## trigonal Te (P3₁21), biaxial ε∥ = -0.75%, (112̄0) plane
HSE06+D3(BJ) results
theoretical energy gap: 0.4 eV
experimental value: unstrained Te (hexagonal, P3121): band gap = 0.33 eV

## In₂SeS (P6̄m2), biaxial ε∥ = +0.75%, (0001) plane
PBE0@PBE results
theoretical energy gap: 1.7 eV